First-principles data

Compound	Space group	System	Method	Remark	Result
Rh₄CoNi₅	C2/m	(100) slab, 6.4 Å thick	GGA-PBEsol	-	vacuum work function 4.77 eV
CuAg2InP2O8	C2/m	-	HSE06	-	calculated density 5.588 g/cc; mean distance to the closest neighbouring atom 1.717 angstrom; unit-cell parameter a 8.568 angstrom; lattice parameter b 5.553 angstrom; cell length c 7.391 angstrom; β angle of the conventional unit cell 99.29 deg
Pb₆S₅Se	Pmmm	point defect P_S (site 3 of 3), site fraction 1/10	GGA-PBEsol	-	substitution energy 1.77 eV
Mg2CdSc6In3	C2/m	-	LDA	-	N(E) within ~0.4 eV of EF 0.927 states/eV per atom
Mn5Si3	P63/mcm	Ga substituting for Si, 1 in 12	r²SCAN	doubtful: the cells may be in different spin or electronic states, so their differences needn't come from the stated change	substitution energy -8.98 eV
InGa2AlO6	C2/c	(001) surface, 10.4 Å film	HSE06	-	VBM depth below vacuum 7.66 eV
Na3LuCl6	R-3	neutral Lu-on-Na antisite (site 1 of 2), 30-atom cell, from the pure elements	vdW-DF-C09	doubtful: it includes the strain energy of another functional's geometry	ΔEf 3.55 eV
MgMoN₂	P6₃/mmc	point defect Mn_Mg, dopant: Mn, 12.5%	B3LYP	-	calculated widest gap in the density of states around EF 1.590 eV; calculated energy gap between occupied and unoccupied states 1.590 eV; total spin moment ms of the cell 5 Bohr magnetons; largest on-site spin moment 4.234 Bohr magnetons
CoSb2F12	P-1	sheet, 1 layer	r²SCAN	doubtful: it includes the strain energy of another functional's geometry	formation energy from the elements -2.41 eV per atom
RhIn₄	P4/mmm	(001) slab, 6.0 Å thick	r²SCAN	-	N(E) within ~0.2 eV of EF 0.887 states/eV per atom
In4AlP4As	I-4m2	Si substituting for Al, 1 in 5	r²SCAN	doubtful	substitution energy 2.17 eV
Hf3VS4Se4	Pm	sheet, 1 layer	BEEF-vdW	doubtful: it includes the strain energy of another functional's geometry	formation energy from the elements -1.22 eV per atom